{"formula": "bare Ru(0001) versus 4H-SiC(0001), with one OH on each top Si atom", "case": "initial uptake of bis(ethylcyclopentadienyl)ruthenium after the inhibitor (dimethylamino)trimethylsilane (100 Pa; a full layer wherever it stays), precursor at 10 Pa", "xc": "transition-state theory on optB88-vdW//r²SCAN+rVV10 (no better than guessing on published processes)", "remark": "r2SCAN+rVV10 missed its lab check on sticking probabilities; first steps on ideal surfaces, not a film's selectivity; this approach missed its lab check on selectivity; uptake on Ru(0001) is rough; uptake on hydroxylated SiC may be too high", "log10 of the uptake rate on Ru(0001) over that on hydroxylated SiC (150 °C)": 23.5, "log10 of the uptake rate on Ru(0001) over that on hydroxylated SiC (250 °C)": 19.1, "log10 of the uptake rate on Ru(0001) over that on hydroxylated SiC (350 °C)": 16.2}